Simulation summary

Task: estimate the ωB97M-V/C-PCM//B3LYP-D4 result for the aqueous reaction of H₃PO₄ with Si(OH)₃–NH₂ (a molecular model of silicon nitride) to cleave the Si–N linkage (associative attack at 1 molar etchant, with 6 more water molecules included explicitly) (remark: this method missed its lab check).
Answer: Gibbs energy of the reactant complex relative to the separated reactants (25 °C) 0.8 kJ/mol, Gibbs energy of the intermediate relative to the separated reactants (adduct, 25 °C) -10.6 kJ/mol, Gibbs energy of the second transition state relative to the separated reactants (Si-N breaks, 25 °C) 12.1 kJ/mol and Gibbs energy of the product complex relative to the separated reactants (25 °C) -61.3 kJ/mol